Computed values

1. VFe2Ni (P4/mmm), neutral nickel monovacancy, 32-atom simulation cell, with respect to the elemental phases: MACE-MPA-0 (machine-learned potential) defect formation energy 2.1 eV
2. Rh3Pt (P63/mmc), neutral rhodium monovacancy, platinum-rich, 24 atoms/cell: r²SCAN+SOC (remark: doubtful: it includes the strain energy of another functional's geometry) defect formation energy 1.0 eV